Computed values

Q: What does r2SCAN give for a Te-for-P substitution next to a Ga monovacancy (TeP–VGa) in GaP (charge -2, atom: Ga with 3 P at 2.35 to 2.36 Å and 1 Te at 2.61 Å, 2.6 Å from the defect)?
A: The Bader charge of Ga (ground state) is 0.73 e and the change in the Bader charge of Ga (from the perfect crystal) is -0.07 e.

Task: estimate the PBEsol on r2SCAN geometries result for Al diffusion by exchange with a vacancy in cubic Mo$_3$Si in Pm-3n (on Mo's site, paired with a vacancy of Mo) (remark: the same calculation in r2SCAN missed its lab check; an upper bound).
Answer: activation energy of diffusion at a fixed vacancy concentration 2.12 eV

Task: estimate the r2SCAN result for a Zn atom (bonded to 4 O; 3.03 Å from the defect) at an O vacancy holding two H (charge 0; as two H on metals; the missing O was bonded to 3 In and 1 Zn; nearest metals In at 2.0 Å, In at 2.1 Å, Zn at 2.5 Å, In at 2.6 Å and Zn at 3.2 Å) in amorphous In-Ga-Zn oxide (In:Ga:Zn = 2:1:3) (remark: not checked against measurements; a learned potential made the glass; with the core hole its sign may differ).
Answer: initial-state Zn 1s binding-energy shift (relative to its element's mean in the defect-free film) 0.26 eV and initial-state Zn 1s binding-energy shift (relative to the same atom without the defect) 0.21 eV

Task: estimate the binary-encounter-Bethe (BEB) theory on G0W0 levels//ωB97X-D3(BJ) result for gaseous As(CF3)3 (name: tris(trifluoromethyl)arsine) (remark: this method missed its lab check).
Answer: peak total electron-impact ionization cross section 17.6 Å²

Task: estimate the ωB97M-V//r2SCAN+rVV10 result for the reaction Hf* + 4 F* + 2 H(Me2amd)(g) → HfF2(Me2amd)2(g) + 2 HF(g) (Me2amd = N,N'-dimethylacetamidinate) at the added Hf atom (originally bonded to 6 F) on HfF4(100) with one added HfF4 unit (1.52 nm² cell) (remark: r2SCAN+rVV10 missed its lab check on which materials etch).
Answer: overall reaction energy per atom removed 2.69 eV

Q: What does r2SCAN+rVV10//rev-vdW-DF2 give for Rh(acac)(CO)$_2$(ads) → Rh(CO)$_2$(ads) + acac(ads) on Rh(211) at a precoverage of 7.9 O nm⁻² (1.78 nm² cell, acac: acetylacetonate) (remark: the same calculation in rev-vdW-DF2 missed its lab check on clean surfaces' barriers; the surface itself rearranges; DFT didn't follow the whole path; the slab's lower magnetic state isn't used; it binds differently on the clean surface)?
A: The energy of the transition state less that on the clean surface, both relative to the gas is 3.02 eV.

Q: What does binary-encounter-Bethe (BEB) theory on G0W0 levels//ωB97X-D3(BJ) give for gaseous Fe(CO)4(PF3) (name: tetracarbonyl(trifluorophosphine)iron) (remark: not checked against measurements)?
A: The electron-impact ionization rate coefficient (Maxwellian electrons, kT = 2 eV) is 3.7e-16 m³/s, the electron-impact ionization rate coefficient (Maxwellian electrons, kT = 3 eV) is 2.7e-15 m³/s, the electron-impact ionization rate coefficient (Maxwellian electrons, kT = 5 eV) is 1.8e-14 m³/s and the electron-impact ionization rate coefficient (Maxwellian electrons, kT = 10 eV) is 1.1e-13 m³/s.

Q: What does r2SCAN give for cubic NbC in Fm-3m (in tension along [110], other stresses relaxed) (remark: past the first instability in r2SCAN)?
A: The volume change (at 10% tensile strain) is 5.2 %, the volume change (at 12.5% tensile strain) is 6.6 %, the volume change (at 15% tensile strain) is 7.6 %, the volume change (at 17.5% tensile strain) is 8.6 %, the volume change (at 20% tensile strain) is 9.4 % and the volume change (at 22.5% tensile strain) is 10.2 %.

Q: What does rev-vdW-DF2 with spin-orbit coupling give for a 5-layer stack of InSe in AbbA CaaC AbbA BccB CaaC stacking (sites lettered from the bottom, anions in capitals) (remark: not checked against measurements)?
A: The calculated band gap is 0.50 eV.

Q: What does r2SCAN give for Ni on Ti's site next to a vacancy of Ti in α-Ti in P63/mmc (in the lowest form on its migration path)?
A: The local moment on the solute is -0.1 μB and the change in the total moment from the defect is 0.4 μB.

Task: estimate the r2SCAN+rVV10 result for monolayer HfSSe on monolayer GaSe, S-Hf-Se from the bottom, in AbbA CaB stacking (sites lettered from the bottom, anions in capitals, strained to a common lattice) (remark: not checked against measurements).
Answer: calculated band gap 1.05 eV

Q: What does RPBE//r2SCAN+rVV10 give for the reaction Cu* + 2 Cl* + CH3COOH(g) → Cu vacancy + CuCl(CH3COO)(g) + HCl(g) at a top Cu atom (originally bonded to 4 Cl) on CuCl2(001) (1.67 nm² cell) (remark: r2SCAN+rVV10 missed its lab check on which materials etch; a lower magnetic state may exist; its electronic state is in doubt)?
A: The overall reaction energy per atom removed is 1.43 eV.

Q: What does LAK on r2SCAN geometries give for an O atom (bonded to 2 In and 2 Zn; 2.26 Å from the defect) at interstitial H (charge -1; as a hydroxyl; nearest metals Zn at 2.5 Å, Zn at 2.7 Å, In at 2.8 Å, In at 2.8 Å and In at 2.9 Å) in amorphous indium-zinc oxide (5:1 In:Zn) (remark: such values missed their lab check; a learned potential made the glass; it may ionize in a larger cell; metals trap two of the electrons, and in HSE06 such forms are almost never as stable as charge +1)?
A: The quadrupole coupling C_Q of ¹⁷O is 3.90 MHz.

Q: What does rev-vdW-DF2 on r2SCAN+rVV10 geometries give for one H2 molecule in SiN:H (Si-rich, amorphous, H content 13 at.%, model Si$_{52}$N$_{56}$H$_{16}$) (at one cell's bottleneck, in a ring of 7 Si and 6 N atoms, centred 1.87 Å from the nearest atom of the undisturbed glass, closest contact H to Si 1.97 Å) (remark: not checked against measurements; the glass is a bond-switching model)?
A: The barrier to permeation (highest point of the easiest path through the glass, relative to the free gas) is 1.56 eV and the barrier to diffusion (highest point of the easiest path through the glass, relative to the lowest site) is 1.53 eV.

Task: estimate the rev-vdW-DF2//r2SCAN+rVV10 result for the removal of one surface atom as SiF4(g) on α-quartz SiO$_2$(0001) slab with 9.7 F per nm², in which 2.1 O per nm² had each been exchanged for 2 F (1.44 nm² cell) (remark: not checked against measurements; an upper bound).
Answer: removal energy (at the easiest site found, with any ligands taken from the surface) 1.54 eV

Q: What does LC-ωPBE + transition-state theory with a kT/h prefactor give for a regular Si-O bond near the interface of HfO2/nitrided SiO2 on Si(001) (1.4 Å into the amorphous SiO2 from interface 2, the first interface of SiO2 with HfO2, total charge 0, reaction: among the atoms of Si-O + a free H atom, a step that breaks Hf-O and Hf-O and forms Hf-O, Hf-O, Hf-O and O-H) (remark: one path at one site in one model; a more direct path may be much lower; the path may cross electronic states; may include a change elsewhere in the stack; not checked against measurements)?
A: The log10 of the zero-point-corrected forward rate per second (at 125 °C) is -5.9 and the log10 of the zero-point-corrected forward rate per second (at 400 °C) is 2.0.

Task: estimate the r2SCAN ΔSCF on r2SCAN+rVV10 geometries result for an O atom (in C5H7O2; bonded to C, and to Si of the surface; one of 2 alike) of reacted acetylacetone (enol) (split into C5H7O2 (on C and Si) and H (on C)) on unterminated 4H-SiC(11-20) surface (coverage 0.93 per nm²) (remark: other products may be lower).
Answer: core-level O 1s binding energy (from the vacuum level of the adsorbate-free surface, calibrated to one measured line) 536.77 eV

Task: estimate the r2SCAN+rVV10//rev-vdW-DF2 result for the reaction AlH(CH$_3$)$_2$* → Al(CH$_3$)$_2$* + H* on Al-terminated Al$_3$Ti(110) precovered with 3.6 N(CH$_3$)$_2$ per nm² (1.4 nm² cell) (remark: the same calculation in rev-vdW-DF2 missed its lab check on clean surfaces' barriers; the layer rearranges into a higher form than its reference, and a lower one may exist; any barrier to entering the layer is left out; only an estimate, as no saddle converged; the top lies below the separated reactants or products).
Answer: energy of the transition state relative to the gas-phase reactant -1.30 eV

Task: estimate the PBEsol on r2SCAN geometries result for Mo interstitial in a-Y$_2$Si$_2$O$_7$ (charge +3, Fermi level at mid-gap, mean over cells' lowest sites) (remark: not checked against measurements; a learned potential made the glass).
Answer: solution energy (against bulk Mo) 3.00 eV and solution energy (against a free Mo atom) -4.12 eV

Q: What does ωB97M-V/SMD//B3LYP-D4 give for H$_2$SO$_5$-mediated Si–Si oxidation in water at the SiHF-Si edge unit of a Si(100) cluster model (ten-atom Si cage, dangling bonds saturated with hydrogen) (3 further explicit waters, etchant at 1 mol/L, its parts already together, multistep oxidation) (remark: this method missed its lab check)?
A: The gas-phase electronic part of the Gibbs energy barrier at 25 °C is 163.4 kJ/mol, the continuum solvation part of the Gibbs energy barrier at 25 °C is -130.7 kJ/mol, the zero-point part of the Gibbs energy barrier at 25 °C is 1.3 kJ/mol, the thermal enthalpy part of the Gibbs energy barrier at 25 °C is 0.4 kJ/mol and the entropic (-TΔS) part of the Gibbs energy barrier at 25 °C is 56.9 kJ/mol.

Task: estimate the HSE06 + one-dimensional multiphonon theory result for antisite Si on the Hf sublattice (SiHf) in hafnon (HfSiO$_4$) (net spin 2 μB at charge +2 and 1 μB at charge +1) (remark: the same atoms are lower as another defect; a real capture probably passes through an excited state; such values missed their lab check badly, and real capture can be far faster).
Answer: direct multiphonon capture cross-section at 300 K (hole capture at charge +1) 2.4e-21 cm², direct multiphonon capture cross-section at 150 K (hole capture at charge +1) 9.2e-23 cm², direct multiphonon capture cross-section at 450 K (hole capture at charge +1) 1.2e-20 cm², direct multiphonon capture coefficient at 300 K (hole capture at charge +1) 1.4e-14 cm³/s and activation energy of the capture cross-section near 300 K (hole capture at charge +1) 0.11 eV

Task: estimate the HISS result for near-interfacial Cl_i defect in an a-HfO$_2$/a-InGaZn$_4$O$_7$ stack (3.2 Å into the amorphous InGaZn4O7 from interface 2, bonded to 3 Hf + 1 In + 1 Zn at charge +3, bonded to 2 Zn at charge -1) (remark: one site in one model; not converged with the cell's size; the same calculation in HSE06 missed its lab check).
Answer: transition level above valence band of amorphous InGaZn4O7 (+1/-1) 1.99 eV

Q: What does r2SCAN+rVV10 give for a substrate-free Hf$_{0.5}$Zr$_{0.5}$O$_2$ film with a thickness of 8 cation layers, cut parallel to the (011) plane of the polar Pca21 crystal (polar axis c, Hf and Zr in alternate planes, with 1 × (O added as a peroxide) on each face per 37 Å² cell, faces named by its polarization as cut) (remark: not checked against measurements; the film left that phase as it relaxed, and what it became depends on the search)?
A: The mean bond length in cation layer 7 (counted from the polarization's positive face) is 2.161 Å and the mean bond length in cation layer 8 (counted from the polarization's positive face) is 2.086 Å.

Task: estimate the ωB97M-V/C-PCM//B3LYP-D4 result for the aqueous hydrolysis of the germanium model compound Ge(GeH$_3$)(OH)F-GeH$_3$ at the Ge-Ge bond (3 further explicit waters, in pure water, associative path) (remark: this method missed its lab check; the change with temperature is unreliable; ωB97M-V's barriers for Ge and SiGe are far above those from measured etch rates).
Answer: log10 of the Eyring rate per bond in s⁻¹ (80 °C, in pure water) -9.9 and log10 of the Eyring rate per bond in s⁻¹ (160 °C, in pure water) -7.4

Q: What does HISS give for V_O + 2 H near the a-Al$_2$O$_3$/a-SiO$_2$ interface (2.6 Å into the amorphous Al2O3 from interface 1) (remark: one site in one model; shallow levels aren't counted; the passivant doesn't stay bonded at the defect; includes a wider rearrangement of the stack)?
A: The stable charge with the Fermi level at the VBM of amorphous Al2O3 is 4 e and the stable charge with the Fermi level at the CBM of amorphous Al2O3 is 0.00 e.

Task: estimate the transition-state theory with Eckart tunneling on ωB97M-V//ωB97X-D3(BJ) result for the gas-phase ligand exchange WH2Cp2 + AlI3 → WHCp2I + AlHI2 (remark: not checked against measurements; the pair may be trapped as a complex).
Answer: log10 of the reaction probability per collision (100 °C, high-pressure limit) -10.9, log10 of the reaction probability per collision (200 °C, high-pressure limit) -10.0, log10 of the reaction probability per collision (300 °C, high-pressure limit) -9.5 and log10 of the reaction probability per collision (400 °C, high-pressure limit) -9.0

Q: What does r2SCAN with a full core hole give for an O atom (neighbours Ga at 1.84 Å (which has 5 O), Ga at 1.92 Å (5 O), In at 2.07 Å (5 O)) in amorphous In-Ga oxide (In:Ga = 1:5) (defect-free, quenched sample 1, 1 eV broadening, energy scale calibrated to ZnO's measured peak) (remark: such values missed their lab check; a learned potential made the glass)?
A: The onset of the O K-edge absorption (where the cross-section reaches 0.25 Mb) is 531.91 eV, the centroid of the O K-edge absorption (over 528 to 548 eV) is 539.00 eV, the peak energy of the O K-edge absorption (1st of 3 peaks) is 534.6 eV, the peak energy of the O K-edge absorption (2nd of 3 peaks) is 539.3 eV and the peak energy of the O K-edge absorption (3rd of 3 peaks) is 542.1 eV.

Q: What does ωB97M-V/SMD//B3LYP-D4 give for the aqueous oxidation of the Si-H bond of Si(SiH3)2(OH)-H (a cluster model of silicon) by H2O2 with F⁻ (3 further explicit waters, etchant at 1 mol/L, its parts already together, multistep oxidation) (remark: this method missed its lab check; in ωB97M-V/SMD it lies below a neighboring minimum, so is no barrier from that side)?
A: The Gibbs energy of the first transition state relative to the separated reactants (Si-O forms and H transfer, 25 °C) is 40.3 kJ/mol.

Task: estimate the rev-vdW-DF2 result for an ordered monolayer of the alcohol C10H5F17O (R-OH → RO* + ½ H2, R = 1H,1H,2H,2H-perfluorodecyl) on clean Co(0001) single-crystal surface (3.17 molecules per nm², 1 per cell) (remark: this kind of calculation missed its lab check; such tilts were far too large).
Answer: tilt of the tails from the surface normal 44 degrees

Q: What does LAK on r2SCAN geometries give for InSb:Be (F-43m, N_Be = 2.3×10²⁰ cm⁻³, 1.56% of In sites) (periodic array of neutral dopants, at the undoped r2SCAN+rVV10 lattice, no spin-orbit coupling) (remark: not checked against measurements)?
A: The Fermi level below the valence band edge (undoped host with as many holes in rigid bands) is 0.126 eV and the density of states at the Fermi level (undoped host with as many holes in rigid bands) is 2.8e+21 per eV per cm³.

Task: estimate the r2SCAN result for Cr at the coincidence interface of Cu(111) with Ti-terminated TiN(111) (one solute atom per 0.66 nm², matched at 4:3 surface cells, rotated by 30°, TiN strained by -2.4% and -2.4%) (remark: not checked against measurements; an idealized interface, with no sites tried inside the TiN; the conductor would break within itself first).
Answer: free-surface segregation energy from a substitutional site in bulk Cu (negative if bound) (solute on the Cu fracture surface) -0.10 eV

Q: What does PBEsol on r2SCAN geometries give for Mg interstitial in a-ZrO$_2$ (charge +2, mean over cells) (remark: not checked against measurements; a learned potential made the glass)?
A: The barrier to migrate 10 Å from its lowest site is 2.91 eV.